First-principles data

ωB97M-V//ωB97X-D3(BJ) run on gas-phase dissociation SiI(NMe2)2⁺ → Si(NMe2)2 + I⁺ (remark: not checked against measurements) finished: dissociation energy D_0 = 5.97 eV
ωB97M-V//ωB97X-D3(BJ) run on gas-phase dissociation Al(EtCp)⁺ → Al⁺ + EtCp (remark: not checked against measurements) finished: dissociation energy D_0 = 2.18 eV
ωB97M-V//ωB97X-D3(BJ) run on dissociation of ICl⁺ into I and Cl⁺ in the gas phase (remark: not checked against measurements) finished: dissociation energy D_0 = 5.08 eV
ωB97M-V//ωB97X-D3(BJ) run on dissociation of gaseous InH2(NH3)⁺ into InH(NH3) and H⁺ (remark: not checked against measurements) finished: dissociation energy D_0 = 9.54 eV
ωB97M-V//ωB97X-D3(BJ) run on gas-phase dissociation GaMe2(OtBu)⁺ → GaMe(OtBu)⁺ + CH3 (remark: not checked against measurements) finished: dissociation energy D_0 = 0.92 eV
ωB97M-V//ωB97X-D3(BJ) run on gas-phase dissociation GaMe(SiMe3)⁻ → Ga(SiMe3)⁻ + CH3 (remark: not checked against measurements) finished: dissociation energy D_0 = 2.45 eV
ωB97M-V//ωB97X-D3(BJ) run on gas-phase dissociation Si(NMe2)(OEt)⁺ → Si(OEt) + NMe2⁺ (remark: not checked against measurements; a ground state's spin is unsure; the ion is taken intact, though it has a lower isomer) finished: dissociation energy D_0 = 4.80 eV
ωB97M-V//ωB97X-D3(BJ) run on the gas-phase dissociation MoOCl3⁻ → MoOCl2⁻ + Cl (remark: not checked against measurements) finished: dissociation energy D_0 = 4.25 eV
ωB97M-V//ωB97X-D3(BJ) run on dissociation of gaseous BI2⁺ into BI and I⁺ (remark: not checked against measurements) finished: dissociation energy D_0 = 5.57 eV
ωB97M-V//ωB97X-D3(BJ) run on gas-phase dissociation TaCl5(AsH3)⁺ (in loosely held pieces) → TaCl4(AsH3) + Cl⁺ (remark: not checked against measurements; DFT may falsely share the charge between the ion's pieces) finished: dissociation energy D_0 = 7.27 eV
ωB97M-V//ωB97X-D3(BJ) run on the gas-phase dissociation Co(O)H⁻ → CoO⁻ + H (remark: not checked against measurements; a ground state's spin is unsure) finished: dissociation energy D_0 = 3.31 eV
ωB97M-V//ωB97X-D3(BJ) run on gas-phase dissociation ScCp3⁻ → ScCp2⁻ + Cp (remark: not checked against measurements; a ground state's spin is unsure) finished: dissociation energy D_0 = 3.80 eV
ωB97M-V//ωB97X-D3(BJ) run on dissociation of gaseous SiClI⁺ into SiI and Cl⁺ (remark: not checked against measurements) finished: dissociation energy D_0 = 8.26 eV
ωB97M-V//ωB97X-D3(BJ) run on dissociation of gaseous InH2I⁺ into InH2 and I⁺ (remark: not checked against measurements) finished: dissociation energy D_0 = 4.41 eV
ωB97M-V//ωB97X-D3(BJ) run on the gas-phase dissociation SiCl2(OSiMe3)⁺ → SiCl(OSiMe3)⁺ + Cl (remark: not checked against measurements) finished: dissociation energy D_0 = 4.56 eV
ωB97M-V//ωB97X-D3(BJ) run on gas-phase reaction GaCl2(OCH2CF3)⁻ → GaCl(OCH2CF3) + Cl⁻ (remark: not checked against measurements) finished: dissociation energy D_0 = 2.49 eV
ωB97M-V//ωB97X-D3(BJ) run on the gas-phase dissociation SiMe3(OEt)⁺ → SiMe3⁺ + OEt (remark: not checked against measurements; a structure keeps a stray imaginary mode) finished: dissociation energy D_0 = 1.96 eV
ωB97M-V//ωB97X-D3(BJ) run on the gas-phase dissociation Al(OiPr)2⁺ (rearranged) → Al(OiPr) + OiPr⁺ (rearranged) (remark: not checked against measurements; unsure, as CCSD(T) disagrees) finished: dissociation energy D_0 = 1.79 eV
ωB97M-V//ωB97X-D3(BJ) run on gas-phase dissociation Sn(O)Me⁺ (rearranged) → SnMe⁺ + O (remark: not checked against measurements) finished: dissociation energy D_0 = 5.07 eV
ωB97M-V//ωB97X-D3(BJ) run on gas-phase reaction WSF2⁻ → WF2 + S⁻ (remark: not checked against measurements; unsure, as CCSD(T) disagrees; a ground state's spin is unsure) finished: dissociation energy D_0 = 4.69 eV
ωB97M-V//ωB97X-D3(BJ) run on gas-phase dissociation InCl2(NH3)⁻ → InCl(NH3)⁻ (as loosely held pieces) + Cl (remark: not checked against measurements) finished: dissociation energy D_0 = 4.85 eV
ωB97M-V//ωB97X-D3(BJ) run on dissociation of gaseous Pt(PF3)3⁻ into Pt(PF3)2 and PF3⁻ (remark: not checked against measurements) finished: dissociation energy D_0 = 3.37 eV
ωB97M-V//ωB97X-D3(BJ) run on gas-phase reaction GeFCl2⁻ → GeFCl + Cl⁻ (remark: not checked against measurements) finished: dissociation energy D_0 = 2.02 eV
ωB97M-V//ωB97X-D3(BJ) run on gas-phase dissociation SiPh(OMe)⁺ → Si(OMe) + Ph⁺ (remark: not checked against measurements) finished: dissociation energy D_0 = 4.09 eV
ωB97M-V//ωB97X-D3(BJ) run on unimolecular gas-phase decomposition of the rearranged TaO2H monocation to TaO2 + H⁺ (remark: not checked against measurements) finished: dissociation energy D_0 = 8.67 eV
ωB97M-V//ωB97X-D3(BJ) run on WHCl4⁻(g) → WHCl3⁻(g) + Cl(g) (remark: not checked against measurements) finished: dissociation energy D_0 = 4.11 eV
ωB97M-V//ωB97X-D3(BJ) run on gas-phase dissociation HfCl(OMe)⁺ → HfCl⁺ + OCH3 (remark: not checked against measurements; spin-contaminated) finished: dissociation energy D_0 = 5.33 eV
ωB97M-V//ωB97X-D3(BJ) run on the gas-phase dissociation BFBr⁻ → BF + Br⁻ (remark: not checked against measurements) finished: dissociation energy D_0 = 0.42 eV
ωB97M-V//ωB97X-D3(BJ) run on gas-phase Cl-loss channel [BCl2(AsH3)]⁺ → [BCl(AsH3)]⁺ + Cl (remark: not checked against measurements) finished: dissociation energy D_0 = 5.25 eV
ωB97M-V//ωB97X-D3(BJ) run on dissociation of gaseous SiH3(OH)⁺ into SiH2(OH) and H⁺ (remark: not checked against measurements) finished: dissociation energy D_0 = 6.57 eV
ωB97M-V//ωB97X-D3(BJ) run on dissociation of gaseous RhOCl⁺ into RhO and Cl⁺ (remark: not checked against measurements; a ground state's spin is unsure) finished: dissociation energy D_0 = 6.17 eV
ωB97M-V//ωB97X-D3(BJ) run on gas-phase dissociation Sb(SiMe3)⁺ (rearranged) → Sb + SiMe3⁺ (remark: not checked against measurements) finished: dissociation energy D_0 = 0.84 eV